Simulation summary

crystal, space group, functional, shear modulus [GPa], Young's modulus [GPa], lab value
Hf8Tl3PbC4, Pmm2, DFT (r2SCAN), 94, 229, -
willemite-II Si3N4, I-43d, DFT (r2SCAN), 165, 412, "Si3N4 (phase not stated): shear modulus = 119 GPa, Young's modulus = 310 GPa (bulk)"
CuCdSnGeSiAs5, P1, r²SCAN+rVV10, 36, 91, -
Ta₃O₂, P4/mmm, DFT (r2SCAN), 124, 316, -
Li₂Si, Pnma, DFT (r2SCAN), 36, 83, "Li2Si (phase not stated): Young's modulus = 68 GPa (approximate, read from a plot, nanoindentation)"
W₂La₅O₁₂, C2/m, r²SCAN+U, 60, 159, -
CsBa3Ca12Nb16O48, Fm-3, DFT (r2SCAN), 88, 227, -
TiPdPb, Fmm2, DFT (r2SCAN), 37, 100, -